Calculated properties

Within r2SCAN meta-GGA, layered lithium niobite (elements: metals) is found to have a lowest formation energy of an A_B + B_A antisite defect pair of 4.99 eV.